Relaxed structures from a DFT study of the reaction SiH2Cl2* → SiH2Cl* + Cl* on Si-terminated tetragonal WSi2(112) precovered with 4.8 CH3 per nm²

They can include metastable forms and reference structures, such as a clean host or a free molecule. Learned potentials proposed many of the starting structures, and made any amorphous part.

A slab (C6H18Si60W24), relaxed in rev-vdW-DF2 with the first 48 atoms held:
108
Lattice="12.8777 0 0 -3.2607 9.6582 0 0 0 27.5" pbc="T T F"
Si 3.079 3.092 6
Si 9.518 3.092 6
Si -0.154 6.311 6
Si 6.285 6.311 6
Si 3.051 9.531 6
Si 9.49 9.531 6
Si 5.51 2.3 6.67
Si 11.949 2.3 6.67
Si 2.276 5.519 6.67
Si 8.715 5.519 6.67
Si -0.957 8.739 6.67
Si 5.482 8.739 6.67
W 1.479 1.485 7.322
W 7.918 1.485 7.322
W 4.685 4.705 7.322
W 11.124 4.705 7.322
W 1.451 7.924 7.322
W 7.89 7.924 7.322
Si 3.887 0.671 7.973
Si 10.326 0.671 7.973
Si 0.654 3.89 7.973
Si 7.093 3.89 7.973
Si 3.86 7.109 7.973
Si 10.299 7.109 7.973
Si 3.085 3.098 8.643
Si 9.524 3.098 8.643
Si -0.148 6.317 8.643
Si 6.29 6.317 8.643
Si 3.057 9.537 8.643
Si 9.496 9.537 8.643
W 5.493 2.283 9.294
W 11.932 2.283 9.294
W 2.26 5.503 9.294
W 8.699 5.503 9.294
W -0.973 8.722 9.294
W 5.465 8.722 9.294
Si 1.462 1.468 9.946
Si 7.901 1.468 9.946
Si 4.668 4.688 9.946
Si 11.107 4.688 9.946
Si 1.435 7.907 9.946
Si 7.874 7.907 9.946
Si 3.893 0.676 10.616
Si 10.332 0.676 10.616
Si 0.66 3.896 10.616
Si 7.099 3.896 10.616
Si 3.866 7.115 10.616
Si 10.304 7.115 10.616
W -0.158 6.305 11.234
W 3.072 9.549 11.239
W 3.085 3.103 11.252
W 9.527 3.094 11.266
W 6.291 6.319 11.256
W 9.488 9.541 11.255
Si 5.506 2.3 11.876
Si 11.938 2.313 11.892
Si 2.242 5.549 11.886
Si 8.729 5.517 11.892
Si -0.929 8.705 11.883
Si 5.48 8.737 11.87
Si 1.452 1.462 12.766
Si 7.889 1.477 12.769
Si 4.648 4.677 12.788
Si 11.156 4.737 12.791
Si 7.881 7.894 12.765
W 3.899 0.686 13.128
W 0.688 3.91 13.147
W 7.104 3.91 13.133
W 10.326 7.145 13.146
Si 1.303 7.776 13.065
W 10.35 0.696 13.178
W 3.882 7.134 13.162
Si 2.973 9.505 13.816
Si 9.462 9.509 13.845
Si 3.058 3.032 13.856
Si 9.491 3.088 13.854
Si 6.272 6.258 13.856
Si -0.295 6.173 14.327
Si 5.496 8.772 14.336
Si 5.539 2.349 14.497
Si 12.071 2.297 14.527
Si 2.385 5.465 14.484
Si 8.734 5.594 14.515
Si -0.983 8.849 14.487
C -0.522 5.941 16.228
C 11.972 2.179 16.429
C 5.563 2.315 16.399
C 2.685 5.468 16.367
C 8.595 5.538 16.418
C -0.995 9.131 16.374
H 2.07 0.545 16.535
H -0.31 4.9 16.506
H 3.756 5.261 16.522
H -1.549 6.194 16.519
H 11.482 1.243 16.735
H 6.571 2.031 16.741
H 7.704 4.971 16.724
H 4.83 1.602 16.804
H 11.392 3.024 16.831
H 5.342 3.321 16.789
H 2.477 6.464 16.788
H 0.158 6.587 16.8
H 8.526 6.563 16.816
H -0.005 8.904 16.8
H 0.106 2.221 16.864
H 2.088 4.714 16.9
H 9.483 5.056 16.854
H -1.76 8.541 16.898
